{"compound": "TiSi", "space_group": "Pnma", "system": "substitutional Fe on the Si site (FeSi)", "method": "optB86b-vdW on r²SCAN geometries", "Fe site moment, m(Fe) [μ_B]": 0.96}